Calculated properties

Compound & Case & Method & Remark & Result \\
\hline
the reaction SiH3OC(CH3)(CHC(CH3)(O))* → acac* + SiH3* on Mo(321) & acac: acetylacetonate & rev-vdW-DF2 & this method missed its lab check; a lower, chelated state may have been missed; it probably has a faster way to split & activation energy (Ea) relative to the adsorbed reactant state 0.14 eV \\
the reaction Al(EtCp)I2* → AlI2* + (EtCp)* on Al/Co-terminated CoAl(110) & - & RPBE//rev-vdW-DF2 & a bond is so stretched that an adsorbate may be little more than its pieces; the program warned about an electronic state; the barrier may be far too high, as the path may not begin at the reactant's lowest pose & activation energy (Ea) relative to the adsorbed reactant state 1.39 eV \\
the reaction CH3CHCH2* → CH3CHCH* + H* on Al/Ni-terminated NiAl(110) & - & optB88-vdW//rev-vdW-DF2 & the same calculation in rev-vdW-DF2 missed its lab check & activation energy (Ea) relative to the adsorbed reactant state 0.89 eV; saddle-point energy with respect to the gaseous reactant 0.51 eV \\
CH3NHCH2(ads) → CH3NHCH(ads) + H(ads) on Ni-terminated δ-Ni2Si(100) (axes b < a < c) & - & rev-vdW-DF2 & this method missed its lab check & activation energy (Ea) relative to the adsorbed reactant state 0.74 eV \\
breakdown of CH3NC(CH3)(O)NCH3 already adsorbed on ruthenium (10-11) into CH3NC(CH3)O* and CH3N* & - & r²SCAN+rVV10//rev-vdW-DF2 & the same calculation in rev-vdW-DF2 missed its lab check & activation energy (Ea) relative to the adsorbed reactant state 0.54 eV \\
cyclo[C(CH2CH3)(O)CHCHCHCH]* → EtCp* + O* on Rh(211) & - & r²SCAN+rVV10//rev-vdW-DF2 & the same calculation in rev-vdW-DF2 missed its lab check; the slab's lower magnetic state isn't used & activation energy (Ea) relative to the adsorbed reactant state 0.40 eV \\
reaction Si2H6* → 2 SiH3* on Si-terminated ZrSi2(021) (axes c < a < b) & - & r²SCAN+rVV10//rev-vdW-DF2 & the same calculation in rev-vdW-DF2 missed its lab check; a pose with a barely broken bond is lower; DFT didn't follow the whole path & activation energy (Ea) relative to the adsorbed reactant state 0.12 eV \\
reaction Pt(MeCp)* → Pt(cyclo[C(CH2)CHCHCHCH])* + H* on Si-terminated PtSi(011) (axes b < a < c) & - & r²SCAN+rVV10//rev-vdW-DF2 & the same calculation in rev-vdW-DF2 missed its lab check & activation energy (Ea) relative to the adsorbed reactant state 0.58 eV \\